r²SCAN+rVV10 predicts that As in an interstitial position in triclinic Ge4S3Se (P-1) (alloy with ordered site occupancies) (remark: this charge state isn't settled) has a distance from the As atom to its nearest neighbour, S (charge +1) of 2.16 Å.